Simulation summary

ωB97M-V//ωB97X-D3(BJ) run on gas-phase dissociation Sn(allyl)Cl3⁻ (in loosely held pieces) → SnCl3 + allyl⁻ (remark: not checked against measurements) finished: reaction energy for dissociation at 0 K = 3.78 eV
HSE06 ΔSCF on r2SCAN+rVV10 geometries run on α-quartz SiO2(0001) with a geminal silanol density of 9.7 nm⁻², surface O atom (bonded to 2 Si; 2.3 Å below the surface's top heavy atom; one of 7 alike) (remark: its lab check passed, but had no case like this) finished: O 1s binding energy (referenced to the vacuum level, calibrated to one measured line) = 538.10 eV, O 1s CLS relative to the substrate component = 0.12 eV
optB88-vdW//rev-vdW-DF2 run on adlayer of atomic N on Al-terminated γ-TiAl(110), surface cell area 1.37 nm² (remark: not checked against measurements; the surface itself rearranges; may be far too high, as forms that rebuild the surface were set aside) finished: average formation energy per adsorbate at a coverage of 14.6 nm⁻², relative to gas-phase N2 = -1.89 eV
r2SCAN run on Ru (Fm-3m, #225), tensile axis ∥ [100], all other σij = 0 (remark: past the first instability in r2SCAN) finished: energy relative to the unstrained structure at 22.5% tensile strain = 552.5 meV atom⁻¹, energy relative to the unstrained structure at 25% tensile strain = 646.2 meV atom⁻¹, energy relative to the unstrained structure at 27.5% tensile strain = 737.8 meV atom⁻¹, energy relative to the unstrained structure at 30% tensile strain = 828.0 meV atom⁻¹
r2SCAN + transition-state theory run on hydrogen interstitial (H_i) in a-In-Ga-Zn-O with In:Ga:Zn = 3:1:2, sample #1, 168 atoms (remark: a learned potential made the glass; the activation energy is too high, to judge by measurements) finished: Ea(D) of the defect (q = +1, 100–400 °C) = 0.96 eV, log10 D0 (cm²/s), q = +1, 100–400 °C = -2.5
HSE06 (partly with r2SCAN force constants) + T-matrix and Boltzmann transport run on zinc-blende SiC, Mg_Si, charge state -2, free-carrier scattering neglected, defect concentration 1 × 10²⁰ cm⁻³ (remark: the same calculation in r2SCAN missed its lab check on dopants that give free carriers; the defect's scattering is probably a little low; may not be converged in the phonon mesh) finished: lattice thermal conductivity κL at 300 K for a boundary mean free path of 20 nm = 33.0 W m⁻¹ K⁻¹, lattice thermal conductivity κL at 300 K for a boundary mean free path of 100 nm = 82.1 W m⁻¹ K⁻¹, lattice thermal conductivity κL at 300 K for a boundary mean free path of 1000 nm = 174 W m⁻¹ K⁻¹
scalar-relativistic Hartree-Fock run on isolated neutral Mg–Cu diatomic system, lowest state identified, spin-unrestricted SCF (remark: unlike r2SCAN's) finished: difference between the numbers of majority- and minority-spin electrons at 0.9 Å = 3
LAK ΔSCF on r2SCAN geometries run on amorphous InGaZnO4, O atom (of those within 4 Å) whose 1s level changes most at an O vacancy holding one H (charge +1) (remark: not checked against measurements; a learned potential made the glass; some sites aren't minima in HSE06; some sites include a lasting rearrangement of the glass) finished: 1σ width of the O 1s core-level shift (CLS) distribution for 48 sites = 0.39 eV
rev-vdW-DF2 run on Ni on W(110) in pseudomorphic registry (remark: the same calculation in r2SCAN+rVV10 missed its lab check on wetting) finished: incremental formation energy per atom of layer 1 vs. unstrained bulk metal (negative values indicate wetting) = -0.44 eV, film growth energy per atom for monolayer 2, referenced to the relaxed bulk metal = 0.45 eV, film growth energy per atom for monolayer 3, referenced to the relaxed bulk metal = 0.31 eV, excess surface energy of the monolayer-covered substrate over the bare substrate, bulk-metal reference = -0.99 J/m2, overlayer-to-subsurface energy difference per atom, E_sub − E_surf, for the first ML capped by one substrate layer = 0.91 eV
r2SCAN run on wurtzite Al0.67Sc0.33N with Ga on 8.33% of the cation sites, (0001) film at -1% biaxial strain, one quasi-random Al28Sc16Ga4N48 cell, uniform polarization reversal through the layered hexagonal structure (remark: the same calculation in r2SCAN+rVV10 missed its lab check; real films switch at far lower fields) finished: theoretical intrinsic coercivity from the steepest slope of the polarization-reversal path, forward = 27.2 MV/cm, backward intrinsic coercive field (maximum-slope estimate from the switching path) = 27.4 MV/cm
CCSD(T)//ωB97X-D3(BJ) run on gas-phase dissociative electron attachment e⁻ + Et2S → CH3CH2S⁻ + C2H5, parent molecule: diethyl sulfide (remark: not checked against measurements) finished: thermochemical threshold at 0 K = 1.14 eV
ωB97M-V with measured sublimation enthalpies and rev-vdW-DF2's formation energy of the solid run on the reaction TaCl5(g) + 13/2 SiHCl3(g) → TaSi2(s) + 9/2 SiCl4(g) + 13/2 HCl(g) (remark: this method missed its lab check) finished: 298 K reaction enthalpy = 2.94 eV
ωB97X-D3(BJ) run on gas-phase reaction Pt(CH2CHCH2)2 + HCOOH → Pt(CH2CHCH2)(HCOO) + CH3CHCH2 finished: entropy of activation at 298 K and 1 bar (singlet pathway, from separated reactants) = -164.0 J/(mol K), zero-point energy of the singlet transition state relative to the separated reactants = -9.3 kJ mol⁻¹
ωB97M-V//r2SCAN+rVV10 run on atomic Cl adsorbed on a free monolayer of MoS2, with one top S in 16 missing, coverage of 0.72 × 10¹⁴ cm⁻² (remark: not checked against measurements) finished: adsorption energy, defined as E(adsorbate/surface) − E(surface) − E(free adsorbate) = -3.69 eV, E(adsorbate/surface) − E(surface) − ½E(Cl2) = -2.44 eV
harmonic transition-state theory on rev-vdW-DF2 run on SiI3CH3* → CH3* + SiI3* on Cu(111) (remark: this method missed its lab check on barriers; the path may rise further; only an estimate, as no saddle converged; further bonds break past the saddle) finished: lg(k_fwd/s⁻¹) at 200 °C = 11.6, lg(k_fwd/s⁻¹) at 300 °C = 11.7, lg(k_fwd/s⁻¹) at 400 °C = 11.7, log10(k_rev/s⁻¹) at 300 °C, per site at unit coverages = 10.0, log10 of the reaction probability per incident gas molecule at 300 °C = 0.0
r2SCAN run on NiSi (Pnma, #62), S_i, most stable site, S takes a site of Ni and pushes that atom out, S next to 2 Ni and 4 Si, host Ni displaced off the lattice sites finished: net Bader charge of sulfur = -1.33 e, V_Bader(S) = 16.7 Å^3
r2SCAN-D4//ωB97X-D3(BJ) run on gaseous Ir(thd), name: (2,2,6,6-tetramethyl-3,5-heptanedionato)iridium (remark: not checked against measurements; a ground state's spin is unsure) finished: adiabatic electron affinity Eea = 0.79 eV
r2SCAN run on In (I4/mmm), (001) surface, body-centred tetragonal structure, 17.7 Å slab, relaxed in the 1×1 cell, cut between atomic planes 2.52 Å apart, for the In atom 2.47 Å below the outermost atom (remark: in r2SCAN the structure is unstable, or nearly so, even before it's strained) finished: out-of-plane displacement Δz from the bulk site (positive outward) = -0.04 angstrom, in-plane displacement from the bulk position = 0.00 angstrom, q_Bader = -0.06 e, nearest-neighbor In-In distance = 3.227 angstrom
HSE06-D3//r2SCAN+rVV10 run on AlCl3 on GaN(10-10) with every top Ga capped by one OH and every top N capped by one H, molecular adsorbate, areal density 1.01 nm⁻² (remark: not checked against measurements; at best metastable, as a reacted form is lower in r2SCAN+rVV10) finished: E(adsorbate/surface) − E(surface) − ½E(Al2Cl6) = -1.80 eV
r2SCAN on HSE06 geometries run on c-In2O3, (V_In–V_O) defect complex, charge 0, spin 1/2, on the In site with 6 O at a mean 2.19 Å, about C1 symmetry, nucleus: In with 6 O at 2.09 to 2.22 Å, 2.17 Å from the atom with the most spin (remark: this charge is never the stable one) finished: indium-115 quadrupole coupling constant eQV_zz/h = -150 MHz, atomic spin population (Voronoi partitioning) = -0.009 electrons
optB88-vdW//rev-vdW-DF2 run on reaction 3 MoO2Cl2(g) + 5 Si2Cl6(g) + 6 H2(g) → Mo3Si(s) + 9 SiCl4(g) + 6 H2O(g) (remark: this method missed its lab check, putting depositions too far uphill) finished: ΔEel for the reaction = -3.42 eV, Gibbs free energy of reaction at 200 °C and 1 bar partial pressure of each gas = -2.90 eV, Gibbs free energy of reaction at 300 °C and 1 bar partial pressure of each gas = -2.98 eV, Gibbs free energy of reaction at 400 °C and 1 bar partial pressure of each gas = -3.03 eV
rev-vdW-DF2//PBE0-D3(BJ) run on gas-phase reaction CH3C(O)CHCCH2 → CH2CCHCO + CH3 (remark: not checked against measurements) finished: ΔH_rxn at 298 K = 350.0 kJ mol⁻¹
r2SCAN run on monoclinic HfO2 (P21/c, #14), P_Hf, μ_tot(q = +1) = 0 μB, μ_tot(q = 0) = 1 μB, q = 0 in a metastable atomic configuration (remark: one charge is never the lowest (negative U); this method missed its lab check) finished: (+/0) defect level above the top of the valence band = 4.32 eV, (+/0) defect level below the bottom of the conduction band = 0.26 eV
optB88-vdW//rev-vdW-DF2 run on the reaction Co(CH2CHCH2)* → Co* + CH2CHCH2* on Si-terminated CoSi2(111) (remark: this method puts whole depositions too far uphill) finished: energy change of the surface reaction, each species adsorbed on its own = 0.60 eV
r2SCAN + T-matrix and Boltzmann transport run on C (Fd-3m, #227), Li_C, charge state +1, 2 unpaired electrons, off-center Li, free-carrier scattering neglected, defect concentration 1 × 10²⁰ cm⁻³ (remark: this method missed its lab check on dopants that give free carriers; leaves out scattering by the defect's spin or reorientation; rough, as an atom is too loosely held to be harmonic) finished: κL at 200 K = 1210 W m⁻¹ K⁻¹, κL at 400 K = 516 W m⁻¹ K⁻¹, κL at 600 K = 425 W m⁻¹ K⁻¹
PBE0-D3(BJ) run on gaseous CH3CH(CH3)NCH2 finished: molecular dipole moment = 1.43 D, highest occupied molecular orbital (HOMO) level = -7.32 eV, calculated ε_LUMO − ε_HOMO = 6.92 eV, vibrational zero-point energy = 328.1 kJ mol⁻¹, S°(298 K) = 320 J/(mol K)
r2SCAN ΔSCF on HSE06 geometries run on Si(111)–SiO2 interface, O atom (bonded to 2 Si at 1.60 to 1.65 Å with an angle of 151°; 3.9 Å from the defect's centre; 0.9 Å into the amorphous SiO2 from the interface) at a Si dangling bond (backed by three Si, a centre of the Pb family) (charge 0; spin moment 1 μB; 0.8 Å into the Si from the interface) in a stack (remark: atoms' shifts narrowly missed their lab check; one small model of the interface; the mean of any spin-split line) finished: O 1s core-level shift relative to the same atom in the defect-free structure = -0.01 eV
HSE06 + transition-state theory with r2SCAN prefactors run on oxygen vacancy (V_O) in amorphous indium gallium zinc oxide with In:Ga:Zn = 4:1:1, sample #4, 174 atoms (remark: a learned potential made the glass; not checked against measurements; corrected for the glass's own relaxation) finished: Ea(D) of the defect (q = +2, 100–400 °C) = 1.56 eV, log10 D0 (cm²/s), q = +2, 100–400 °C = 0.0
rev-vdW-DF2 run on H2* dissociation to 2 H* on C6H6/Mo(110) at a coverage of 2.3 C6H6/nm², surface cell area 1.75 nm² (remark: this method missed its lab check on clean surfaces' barriers) finished: Ea from the adsorbed reactant = 0.04 eV, reverse Ea relative to isolated adsorbed products = 0.98 eV, ETS relative to the gas-phase reactant = -0.39 eV
r2SCAN on HSE06 geometries run on diamond cubic Si, Co_i, charge +1, spin 1, about Td symmetry, nucleus: Si with 4 Si at 2.35 to 2.36 Å, 4.52 Å from the atom with the most spin, mean of 12 alike finished: atomic spin population (Voronoi partitioning) = 0.009 electrons
r2SCAN run on amorphous oxide with a metal composition of In:Ga:Zn = 4:2:3, O atom (bonded to 2 In and 1 Ga; 3.60 Å from the defect) at an O vacancy holding one H (charge -1; as H on metal; the missing O was bonded to 1 In, 1 Ga and 2 Zn; nearest metals Zn at 1.6 Å, In at 2.0 Å, In at 2.2 Å, Zn at 2.3 Å and Ga at 3.0 Å) (remark: not checked against measurements; a learned potential made the glass; it may ionize in a larger cell; metals trap two of the electrons, and in HSE06 such forms are almost never as stable as charge +1; without the cell's charged background, about 0.2 eV higher per unit of positive charge; with the core hole its sign may differ) finished: initial-state contribution to the O 1s binding energy shift from the average over O atoms in the defect-free film = 0.36 eV, O 1s binding energy shift without final-state effects, relative to the same atom in the absence of the defect = -0.04 eV
r2SCAN run on (114) symmetric tilt boundary about the [1-10] axis in β-phase Sn (remark: r2SCAN puts another bulk phase lower; a lower structure may exist; may depend on the cell's size) finished: largest interstitial void radius, measured to the nearest nucleus = 2.63 angstrom